First-principles data

Q: What does PET-MAD give for orthorhombic Zr3GaN (zirconium gallium nitride) (Cmcm) (temperature: 1600)?
A: The thermal expansion anisotropy (α_max − α_min along the cell axes) from 300 K to 1600 K in MD with a universal potential is 4.9 ppm/°C.

Q: What does PET-MAD give for Ba2SrB18 (P4/mmm) (temperature: 1600)?
A: The thermal expansion anisotropy (α_max − α_min along the cell axes) from 300 K to 1600 K in MD with a universal potential is 0.3 ppm/°C.

Task: estimate the PET-MAD result for orthorhombic Sc3TaN4 (scandium tantalum nitride) (Cmmm) (temperature: 1600).
Answer: thermal expansion anisotropy (α_max − α_min along the cell axes) from 300 K to 1600 K in MD with a universal potential 0.5 ppm/°C

Task: estimate the PET-MAD result for TaGe (P213) (temperature: 1600).
Answer: thermal expansion anisotropy (α_max − α_min along the cell axes) from 300 K to 1600 K in MD with a universal potential 0.0 ppm/°C